DFT results

At the HSE06 level, 4H-Ge (space group P63/mmc) shows a calculated smallest direct gap of 0.536 eV. According to MVS, Mo2SSe2Te (space group Pm) (biaxial ε_∥ = -2%, (001) plane) has a calculated smallest direct gap of 1.447 eV. According to HSE06, Au4BrCl3 (space group Amm2) has a calculated smallest direct gap of 1.770 eV. According to DD-RSH-CAM, Rb2AuBr (space group R-3m) (in the Rb2AuCl lattice) has a calculated smallest direct gap of 4.449 eV. At the HSE06+D3 level, AuNCO (space group P21/m) (in the AgNCO lattice) shows a calculated smallest direct gap of 4.474 eV. At the DD-r²SCANH level, AgSiAs (space group R3m) shows a calculated smallest direct gap of 1.855 eV. According to B1WC, Sc5AuS8 (space group F-43m) (in the Sc5AgS8 lattice) has a calculated smallest direct gap of 1.916 eV. According to HSE06, K2SnGeTe4 (space group Fmm2) has a calculated smallest direct gap of 0.972 eV.